DFT results

[RPBE on rescaled r2SCAN geometries] copper dialuminide (I4/mcm), free-standing (110) nanofilm (thickness 0.99 nm), 9-atomic-layer slab with two Al-terminated surfaces, each cleaved 1.35 Å above the underlying Al layer, top side carrying an ordered H adlayer of 4.9 × 10¹⁴ atoms/cm² (remark: not checked against measurements): E_ads per H atom (vs. ½ H2, negative = exothermic, ZPE excluded) = -0.20 eV
[r2SCAN+rVV10] GaN (wurtzite), La content 8.33% of cation sites, (0001) epitaxial film, biaxial strain of -1%, alloy modelled by one Ga44La4N48 SQS, spatially uniform P reversal passing through hexagonal BN-like layers (remark: this method missed its lab check; real films switch at far lower fields): intrinsic E_c from the steepest slope of the path (forward) = 45.8 MV/cm, intrinsic coercive field for backward switching, from the steepest slope of the energy path = 44.3 MV/cm
[r2SCAN ΔSCF on r2SCAN+rVV10 geometries] hydroxylated monoclinic HfO2 (-111) facet with 2.3 terminal OH and 2.3 μ-OH groups per nm², O atom (in C9H17HfN2O3; bonded to 2 O) of the adsorbed product of the step O-Hf(C5H5)(NMe2)2* + O3 → O-Hf(C5H5)(NMe2)(NMeCH2-OOOH)* (earlier: HfCp(NMe2)3 binds at O-H and loses NMe2 as HNMe2), adsorbed at an areal density of 0.76/nm² (remark: its lab check passed, but had no case like this; the product may have lower forms): O 1s BE shift from the substrate line (initial-state part only) = 4.02 eV
[HSE06] 4H-SiC (P63mc), N on C's site next to a vacancy of C, in its lowest form at each charge (remark: not checked against measurements): charge-state -1 relaxation volume, Fermi level pinned to the valence band edge = -1.8 Å^3, defect relaxation volume in charge state -1 at E_F = E_CBM = -2.2 Å^3, ∂E^f/∂ε_biax, (001) plane, tensile ε > 0, q = -1, E_F = VBM = 271 meV/%, strain sensitivity of the defect formation energy under [100] uniaxial tensile stress, signed minimum over orientations (q = -1, Fermi level at VBM) = -59 meV/%, formation energy change per unit tensile strain under [100] uniaxial stress, highest value over orientations, q = -1, E_F at the valence band maximum = 190 meV/%
[HSE06 on r2SCAN geometries] a-InGaZnO (In:Ga:Zn = 2:1:1), O atom (bonded to 1 In, 1 Ga and 1 Zn at 1.90 to 2.07 Å), sample 4, generated by quenching, no defect introduced (remark: such values missed their lab check; a learned potential made the glass): C_Q(¹⁷O) = 6.24 MHz
[PBEsol on r2SCAN+rVV10 geometries] a free-standing (001) film of 6 cation layers cut from polar orthorhombic (Pca21) Hf0.5Zr0.5O2, polar axis c, Hf and Zr in alternate planes, at -1.5% biaxial strain, with 1 × (OH⁻ added on the positive face and H⁺ added on the negative face) per 26 Å² cell (remark: not checked against measurements; sensitive to the arrangement of H): vacuum level (VL) offset of the +P face with respect to the −P face = -0.42 eV
[HSE06] AlSb (F-43m), interstitial F, with the pure elements as reservoirs (remark: a lower state may be missing; not checked against measurements): defect formation energy with E_F halfway between the VBM and CBM = -3.18 eV, defect charge state q (E_F at midgap) = -1 e, formation energy in the +1 charge state with the Fermi level at the valence band maximum = -2.77 eV, formation energy in the -1 charge state with the Fermi level at the valence band maximum = -2.30 eV
[r²SCAN] interstitial H in amorphous In-Ga-Zn oxide (In:Ga:Zn = 3:2:1), mean over samples (remark: a learned potential made the glass; not checked against measurements; the RPA puts such levels lower in energy; some of its traps are shallow in r2SCAN, and may ionise in a larger cell): depth of the thermodynamic transition level ε(+1/-1) below the CBM, using the most stable site for each charge = -0.78 eV
[r2SCAN-D4//ωB97X-D3(BJ)] gaseous Ir(N2)⁺, triplet, cation of: (dinitrogen)iridium (remark: the singlet is spin-contaminated, so the true gap is probably about twice this): electronic energy of the singlet state with respect to the triplet state = 0.23 eV
[r2SCAN with semicore states] low-density amorphous InGaZnO4 (4.75 g/cm³), Ga atom (bonded to 4 O at 1.81 to 1.89 Å), sample 1, generated by quenching, no defect introduced (remark: such values missed their lab check; a learned potential made the glass): C_Q(⁷¹Ga) = -16.7 MHz
[RPA+rSE@PBEsol//r2SCAN+rVV10] AlMe3 adsorbed on fluorinated β-Ga2O3(010), with 2.9 terminal F and 8.7 bridging F per nm², associative (non-dissociative) adsorption at 0.73 nm⁻² (remark: not checked against measurements; partly dissociated, with a bond stretched by over 18%; counts from the monomer, though the vapour can be largely dimers; the surface is metastable, as it has a lower form; at best metastable, as a reacted form is lower in r2SCAN+rVV10): binding energy to the surface (negative if bound) = -1.92 eV
[ωB97M-V/C-PCM//B3LYP-D4] rupture of the Ta–O linkage of TaO(OH)2-OTaO(OH)2 (a molecular model of Ta2O5) in water on attack by HO2⁻ (whose O–O linkage stays intact), explicit solvation by 3 further H2O, 1 mol dm⁻³ etchant, mechanism in which the metal first coordinates the new ligand (remark: this method missed its lab check; no saddle was found, so a constrained structure stands in for it; in ωB97M-V/SMD it lies below a neighboring minimum, so is no barrier from that side; includes the metal's uptake of water; the metal may hold too few waters; forms with a further bridge, which can be much lower, were left out): G_rel of the 4th TS (Ta–O bond-breaking step, 25 °C, separated reactants as reference) = -127.9 kJ mol⁻¹
[r2SCAN+rVV10] monoclinic (P21/c) Hf0.5Zr0.5O2 with Er on 12.5% of the cation sites and compensating vacancies on 3.12% of the O sites, stress-free, one quasi-random Hf14Zr14Er4O62 cell (remark: not checked against measurements): Hill bulk modulus, B_H = 185 GPa, isotropic aggregate shear modulus, (G_V + G_R)/2 = 89 GPa
[rev-vdW-DF2] CN(ads) → C(ads) + N(ads) on NiAl(110) with Al/Ni termination (remark: this method missed its lab check): barrier height from the adsorbed reactant to the transition state = 1.89 eV
[rev-vdW-DF2 with HSE06 band edges] diamond (carbon), Si_C, Δμ_i = 0 for all elements, relative to the elemental phases (remark: not checked against measurements): defect formation energy with E_F halfway between the VBM and CBM = 4.36 eV, defect charge state q (E_F at midgap) = 0.00 e
[PBEsol] a single Mg adatom on Cu(100) (remark: the same calculation in r2SCAN+rVV10 missed its lab check on barriers): lowest hopping diffusion barrier = 0.282 eV